[r2SCAN ΔSCF on r2SCAN+rVV10 geometries] clean β-Ga₂O₃(010) surface, surface Ga atom (bonded to 3 O, and to N of the adsorbate; level with the adsorbate-free surface's top heavy atom; Ga-O 1.82 to 1.95 Å, Ga-adsorbate N 2.01 Å) beside reacted SiMe2(NMe2)2 (split into C4H12NSi (on Ga and O) and C2H6N (on Ga)), adsorbed at an areal density of 0.73/nm² (remark: its lab check passed, but had no case like this; the surface is metastable, as it has a lower form; other products may be lower): Ga 2p3/2 binding energy shift relative to the substrate peak = 0.66 eV, Ga 2p3/2 core-level shift excluding final-state screening, relative to the same line of the substrate = 0.81 eV, final-state (screening) contribution to the Ga 2p3/2 binding energy shift from the substrate line = -0.15 eV
[ωB97M-V//ωB97X-D3(BJ)] the gas-phase protolysis WHF5 + H2 → WH2F4 + HF (remark: this method missed its lab check on activation energies): ΔH‡ (298 K, singlet path, vs. separated reactants) = 107.5 kJ mol⁻¹
[DD-RSH-CAM] Al₇BN₈ [Cm, monoclinic], chromium replacing aluminum (Cr_Al), ordered compound, not a random alloy, Wyckoff site 4b, 4 × N at d_avg = 1.90 Å (remark: a charge may not be stable; this method missed its lab check): highest stable defect charge state = 3 e
[LC-ωPBE-D3(BJ)/SMD//B3LYP-D4 with no outer waters] the aqueous conversion of [Zr(C4H2O4)(OH)2(H2O)2] (distorted octahedral, singlet, ligand bound by 2 carboxyl O) to [Zr(C4H3O4)(OH)3(H2O)2] (octahedral, singlet, ligand bound by 1 carboxyl O, protonated at carboxyl O), balanced by liquid water; ligand, in any protonation state: maleate (remark: not checked against measurements): standard ΔG at 25 °C = 9.6 kJ mol⁻¹
[r2SCAN+rVV10] an O vacancy near the interface of amorphous HfO2 on monolayer MoS2, 3.1 Å into the amorphous HfO2 from interface 1, total charge +2, reaction: among the atoms of H in the O vacancy + H on a nearby anion, a step that breaks O-H and forms Hf-H, O-H and O-H (remark: one path at one site in one model; a more direct path may be much lower; not checked against measurements): Ea (forward) = 1.58 eV, reverse barrier = 1.24 eV
[binary-encounter-Bethe (BEB) theory on G0W0 levels//ωB97X-D3(BJ)] gaseous SnF2Br, name: bromodifluorotin (remark: not checked against measurements): ⟨σ_ion v⟩ for Maxwellian electrons at kT_e = 2 eV = 1.6e-16 m³/s, ⟨σ_ion v⟩ for Maxwellian electrons at kT_e = 3 eV = 1.6e-15 m³/s, ⟨σ_ion v⟩ for Maxwellian electrons at kT_e = 5 eV = 1.1e-14 m³/s, ⟨σ_ion v⟩ for Maxwellian electrons at kT_e = 10 eV = 6.3e-14 m³/s
[PBEsol on HSE06 geometries] monoclinic ZrO₂, calcium–chlorine complex (Ca_Zr–Cl_O), charge -2, spin 1/2, on the O site with 3 Zr at a mean 2.09 Å, about C1 symmetry, nucleus: O with 4 Zr at 2.16 to 2.29 Å, 3.75 Å from the atom with the most spin: ¹⁷O Fermi contact term = -0.01 MHz, anisotropic part b of the ¹⁷O hyperfine interaction (A∥ = a_iso + 2b) = -2.56 MHz, ¹⁷O quadrupole coupling constant = -0.42 MHz, Voronoi spin population of the atom = 0.025 electrons
[ωB97M-V//r2SCAN+rVV10] hydroxyl-covered α-Al₂O₃(0001) surface bearing 15.3 bridging OH groups nm⁻², reaction O-H* + Ta(NtBu)(NEt2)3 → O-Ta(NtBu)(NEt2)2* + HNEt2 (first ligand exchange), periodic surface cell, 1.37 nm² (remark: not checked against measurements): adsorption energy before reaction, E(adsorbed) − E(separated) = -1.38 eV, reaction energy with both reactants and products at infinite separation = -1.05 eV, E(separated products, best site found) − E(separated reactants) = -2.04 eV, E_rxn with the gaseous product still adsorbed, relative to the separated reactants = -0.46 eV
[CCSD(T)//ωB97X-D3(BJ)] gas-phase dissociative ionization e⁻ + FeCpH(CO) → FeCp(CO)⁺ + H + 2 e⁻ (remark: not checked against measurements; some of this molecule's thresholds have a large triples correction; a ground state's spin is unsure): thermochemical threshold at 0 K = 9.46 eV
[rev-vdW-DF2] adsorbed NH on CoAl(110) (mixed Al/Co termination, AlCl precoverage 6.6 nm⁻²), cell cross-section 0.91 nm^2: q_ads (Bader) = -1.06 e, adsorption-induced work function change = -0.12 eV, highest harmonic vibrational frequency of the adsorbate = 3423 1/cm
[transition-state theory on HSE06-D3(BJ)//r2SCAN+rVV10 with a CCSD(T) cluster correction] α-cristobalite SiO₂(101) with 4.9 OCH₃ per 100 Å², etch step (*O)3Si(OCH3) + HF(g) + H2O(g) → (*O)3SiF + CH3OH(g) + H2O(g) (HF replacing OCH3, with H2O as the proton's relay), supercell cross-section 1.63 nm² (remark: r2SCAN+rVV10 missed its lab check on barriers): log10 of the rate constant in s⁻¹ for reaction from the adsorbed state at 25 °C = -7.0, log10 of the rate constant in s⁻¹ for reaction from the adsorbed state at 250 °C = 0.7, log10 of the rate constant in s⁻¹ for reaction from the adsorbed state at 600 °C = 4.8
[transition-state theory on HSE06-D3(BJ)//r2SCAN+rVV10] H-terminated InN(0001), reaction B(C2H5)3(g) + H* → B(C2H5)2* + C2H6(g) (exchange with a surface group; the molecule's C atom bonds to the surface group's H atom, and the rest of the molecule stays on the surface) at a surface In atom, fractional H surface coverage 0.75, slab supercell with 1.30 nm² surface area per side (remark: not checked against measurements): log10 of the rate constant in s⁻¹ from the adsorbed state at 400 °C = 5.8, log10 of the rate constant in s⁻¹ from the adsorbed state at 550 °C = 7.1, log10 of the rate constant in s⁻¹ from the adsorbed state at 700 °C = 8.0